DFT results

compound, space group, method, result
CdDy2Ge4O12, #2, r²SCAN, electron density-of-states effective mass 0.40 m0; effective density of states for electrons at room temperature 6.4e+18 cm⁻³; energy distance from the lowest conduction band to the next 2.47 eV; hole effective mass m_h* 3.3 m0; valence band DOS mass 5.7 m0; effective density of states at the valence band edge at room temperature 3.4e+20 cm⁻³
Au2Rb6BrCl3, #12, r2SCAN+rVV10, electron density-of-states effective mass 0.72 m0; effective density of states for electrons at room temperature 1.5e+19 cm⁻³; energy distance from the lowest conduction band to the next 0.19 eV; hole effective mass m_h* 4.2 m0; valence band DOS mass 10 m0; effective density of states at the valence band edge at room temperature 8.1e+20 cm⁻³
PaCa3Na2S6, #12, r²SCAN, electron density-of-states effective mass 0.97 m0; effective density of states for electrons at room temperature 2.4e+19 cm⁻³; ΔE to next CB (same spin) 0.14 eV; separation between the spin-up and spin-down conduction band minima 0.15 eV; valence band DOS mass 15 m0; effective density of states at the valence band edge at room temperature 1.4e+21 cm⁻³
BOS, #1, r2SCAN+rVV10, electron density-of-states effective mass 3.8 m0; effective density of states for electrons at room temperature 1.8e+20 cm⁻³; energy distance from the lowest conduction band to the next 2.63 eV; hole effective mass m_h* 0.91 m0; valence band DOS mass 0.97 m0; effective density of states at the valence band edge at room temperature 2.4e+19 cm⁻³
Bi2Pd4Zr3Sb2, #121, r²SCAN, electron density-of-states effective mass 1.1 m0; effective density of states for electrons at room temperature 2.7e+19 cm⁻³; energy distance from the lowest conduction band to the next 0.00 eV; hole effective mass m_h* 0.76 m0; valence band DOS mass 2.4 m0; effective density of states at the valence band edge at room temperature 9.1e+19 cm⁻³
Na2K3CsAs2, #156, r2SCAN+rVV10, electron density-of-states effective mass 0.16 m0; effective density of states for electrons at room temperature 1.7e+18 cm⁻³; energy distance from the lowest conduction band to the next 1.97 eV; hole effective mass m_h* 3.6 m0; valence band DOS mass 5.8 m0; effective density of states at the valence band edge at room temperature 3.5e+20 cm⁻³
TiMgN2, #62, r²SCAN, electron density-of-states effective mass 1.2 m0; effective density of states for electrons at room temperature 3.2e+19 cm⁻³; energy distance from the lowest conduction band to the next 0.27 eV; hole effective mass m_h* 0.41 m0; valence band DOS mass 0.48 m0; effective density of states at the valence band edge at room temperature 8.5e+18 cm⁻³
BaNiS2O8, #12, r2SCAN+U, electron density-of-states effective mass 20 m0; effective density of states for electrons at room temperature 2.2e+21 cm⁻³; ΔE to next CB (same spin) 0.04 eV; hole effective mass m_h* 5.1 m0; valence band DOS mass 6.1 m0; effective density of states at the valence band edge at room temperature 3.8e+20 cm⁻³
BiTeI, P3m1, r2SCAN+rVV10, electron density-of-states effective mass 0.40 m0; effective density of states for electrons at room temperature 6.4e+18 cm⁻³; energy distance from the lowest conduction band to the next 0.48 eV; hole effective mass m_h* 0.80 m0; valence band DOS mass 2.2 m0; effective density of states at the valence band edge at room temperature 7.9e+19 cm⁻³
AuPdAg2Cl6, #1, r2SCAN+rVV10, electron density-of-states effective mass 9.2 m0; effective density of states for electrons at room temperature 7e+20 cm⁻³; ΔE to next CB (same spin) 0.48 eV; hole effective mass m_h* 7.2 m0; valence band DOS mass 6.9 m0; effective density of states at the valence band edge at room temperature 4.6e+20 cm⁻³
Cs2TlIrCl6, Fm-3m, r2SCAN+rVV10, electron density-of-states effective mass 4.9 m0; effective density of states for electrons at room temperature 2.7e+20 cm⁻³; energy distance from the lowest conduction band to the next 0.00 eV; hole effective mass m_h* 4.5 m0; valence band DOS mass 15 m0; effective density of states at the valence band edge at room temperature 1.4e+21 cm⁻³
TmEr2Na3Te6, #12, r2SCAN+rVV10, electron density-of-states effective mass 1.3 m0; effective density of states for electrons at room temperature 3.7e+19 cm⁻³; energy distance from the lowest conduction band to the next 0.31 eV; hole effective mass m_h* 0.50 m0; valence band DOS mass 1.0 m0; effective density of states at the valence band edge at room temperature 2.7e+19 cm⁻³
SnHgK2, #63, r²SCAN, electron density-of-states effective mass 0.78 m0; effective density of states for electrons at room temperature 1.7e+19 cm⁻³; energy distance from the lowest conduction band to the next 0.66 eV; hole effective mass m_h* 0.66 m0; valence band DOS mass 0.75 m0; effective density of states at the valence band edge at room temperature 1.6e+19 cm⁻³
Sn3AsO4F3, #146, r²SCAN, electron density-of-states effective mass 4.6 m0; effective density of states for electrons at room temperature 2.4e+20 cm⁻³; energy distance from the lowest conduction band to the next 0.30 eV; hole effective mass m_h* 4.2 m0; valence band DOS mass 9.6 m0; effective density of states at the valence band edge at room temperature 7.5e+20 cm⁻³
BaCuSe2O6, #15, r²SCAN, electron density-of-states effective mass 15 m0; effective density of states for electrons at room temperature 1.4e+21 cm⁻³; ΔE to next CB (same spin) 0.00 eV; valence band DOS mass 14 m0; effective density of states at the valence band edge at room temperature 1.4e+21 cm⁻³; energy separation to the next valence band of the same spin 0.00 eV
HfK2Cl8, #12, r2SCAN+rVV10, electron density-of-states effective mass 9.8 m0; effective density of states for electrons at room temperature 7.7e+20 cm⁻³; energy distance from the lowest conduction band to the next 1.20 eV; hole effective mass m_h* 8.4 m0; valence band DOS mass 8.3 m0; effective density of states at the valence band edge at room temperature 6e+20 cm⁻³